## CH3C(CH)CHC(CH)CH3* → CH3C(C)CHC(CH)CH3* + H* on Ru(10-15)
harmonic transition-state theory on RPBE//rev-vdW-DF2 results
log10 of the forward rate constant in s⁻¹ (200 °C): 10.8
log10 of the forward rate constant in s⁻¹ (300 °C): 11.3
log10 of the forward rate constant in s⁻¹ (400 °C): 11.6
log10 of the backward rate constant in s⁻¹ (300 °C, per site at unit coverages): 7.0

## isolated neutral Se–Ir diatomic system, lowest electronic state found, head-on collision, by centre-of-mass energy
scalar-relativistic MP2 results
remark: not checked against measurements; lacks spin-orbit coupling, which matters here
distance of closest approach (at 1 eV): 1.718 Å
distance of closest approach (at 3 eV): 1.667 Å
distance of closest approach (at 10 eV): 1.549 Å
distance of closest approach (at 30 eV): 1.381 Å
distance of closest approach (at 100 eV): 1.150 Å